Computed values

Compound; Space group; Case; Functional; Remark; Oxygen-17 hyperfine interaction tensor eigenvalue closest to zero [MHz]; Oxygen-17 hyperfine interaction tensor eigenvalue with the middle absolute value [MHz]; ¹⁷O principal hyperfine coupling constant (largest in magnitude) [MHz]; Core-polarisation term of the isotropic ¹⁷O HFCC [MHz]
MgO; Fm-3m; magnesium-site niobium (NbMg), charge +1, spin 1, about D4h symmetry, nucleus: O with 5 Mg at 2.06 to 2.13 Å and 1 Nb at 2.18 Å, 2.18 Å from the atom with the most spin, mean of 2 alike; hybrid DFT (HSE06); -; -3.84; -3.84; 5.89; 3.56
monoclinic ZrO2; P21/c; Ir on Zr's site, charge +3, spin 2, about C1 symmetry, nucleus: O with 1 Ir at 1.98 Å and 3 Zr at 2.21 to 2.46 Å, 1.98 Å from the atom with the most spin; hybrid DFT (HSE06); -; 1.88; -3.40; -9.50; 4.44
alpha-Al2O3; R-3c; aluminum-site osmium (OsAl), charge +1, spin 1, about C1 symmetry, nucleus: O with 3 Al at 1.87 to 2.04 Å and 1 Os at 1.94 Å, 1.94 Å from the atom with the most spin; hybrid DFT (HSE06); not fully relaxed; 7.91; -7.93; -10.9; 7.47
tetragonal GeO2; -; germanium-site technetium (TcGe), charge +2, spin 1/2, about D2h symmetry, nucleus: O with 1 Tc at 1.88 Å and 2 Ge at 1.92 to 1.99 Å, 1.88 Å from the atom with the most spin, mean of 4 alike; hybrid DFT (HSE06); -; 4.13; -10.7; 13.3; -0.36
baddeleyite-type HfO2; -; pair made of oxygen-site sulfur and hafnium-site barium (SO–BaHf), charge -1, spin 1/2, on the O site with 3 Hf at a mean 2.08 Å, about C1 symmetry, nucleus: O with 4 Hf at 2.14 to 2.29 Å, 2.89 Å from the atom with the most spin; hybrid DFT (HSE06); this charge is never the stable one; -3.79; -3.94; -9.96; 1.46
cubic Y2O3; Ia-3; pair made of an oxygen self-interstitial and yttrium-site zirconium (O_i–Zr_Y), charge 0, spin 1/2, on the Y site with 6 O at a mean 2.28 Å, about C1 symmetry, nucleus: O with 1 Zr at 2.15 Å and 3 Y at 2.22 to 2.34 Å, 2.51 Å from the atom with the most spin; hybrid DFT (HSE06); this charge is never the stable one; -0.17; -0.44; -10.7; 2.58
antiferrodistortive SrTiO3; -; titanium-site osmium (OsTi), charge +2, spin 1, about C1 symmetry, nucleus: O with 2 Ti at 1.87 to 2.05 Å and 2 Sr at 2.69 to 2.70 Å, 4.29 Å from the atom with the most spin; hybrid DFT (HSE06); some of the distortion may be the host's own; 0.05; 0.06; -2.16; 0.54
hafnon (HfSiO4); -; pair made of oxygen-site nitrogen and oxygen-site nitrogen (NO–NO), charge +1, spin 1/2, about C1 symmetry, nucleus: O with 1 Si at 1.62 Å and 2 Hf at 2.07 to 2.40 Å, 2.62 Å from the atom with the most spin; hybrid DFT (HSE06); a lower, rearranged state exists; 6.16; 6.28; -8.96; 3.83
ZrSiO4; I41/amd; pair made of zirconium-site lanthanum and zirconium-site lanthanum (LaZr–LaZr), charge +2, spin 2, about C2 symmetry, nucleus: O with 1 Si at 1.65 Å and 2 Zr at 2.20 to 2.30 Å, 2.3 Å from the atom with the most spin, mean of 2 alike; hybrid DFT (HSE06); the defect's images may have set the spin's place; 0.31; 0.58; -35.1; 10.1
wurtzite ZnO; P63mc; pair made of zinc-site sodium and oxygen-site nitrogen (NaZn–NO), charge -1, spin 1/2, about C3v symmetry, nucleus: O with 4 Zn at 1.96 to 2.01 Å, 3.01 Å from the atom with the most spin, mean of 3 alike; hybrid DFT (HSE06); -; -8.13; -8.25; -21.0; 3.24
HfZrO4; Pc; pair made of hafnium-site silicon and oxygen-site carbon (SiHf–CO), polar orthorhombic phase, Hf and Zr in alternate (001) planes, charge -1, spin 1/2, on the O site with 2 Hf and 2 Zr at a mean 2.19 Å, about C1 symmetry, nucleus: O with 1 Si at 1.68 Å and 2 Zr at 2.07 to 2.27 Å, 2.64 Å from the atom with the most spin; hybrid DFT (HSE06); this charge is never the stable one; -8.54; -8.72; -23.1; 3.61
rutile TiO2; P42/mnm; Al on Ti's site next to Ga on Ti's site, charge -1, spin 1/2, about C1 symmetry, nucleus: O with 3 Ti at 1.94 to 1.98 Å, 2.73 Å from the atom with the most spin, mean of 2 alike; hybrid DFT (HSE06); this charge is never the stable one; 0.31; 0.41; -9.53; 2.58
cubic GaAs; -; pair made of arsenic-site sulfur and arsenic-site oxygen (SAs–OAs), charge +1, spin 1/2, about Cs symmetry, nucleus: O with 3 Ga at 2.01 Å, part of the defect, 3.01 Å from the atom with the most spin; hybrid DFT (HSE06); this charge is never the stable one; -77.7; -77.9; -98.5; 4.25
monoclinic Ga2O3; -; pair made of a gallium self-interstitial and gallium-site magnesium (Ga_i–Mg_Ga), charge +1, spin 1/2, on the Ga site with 6 O at a mean 2.00 Å, about C1 symmetry, nucleus: O with 3 Ga at 1.82 to 1.84 Å, 1.82 Å from the atom with the most spin; hybrid DFT (HSE06); this charge is never the stable one; -80.3; -80.4; -104; 4.82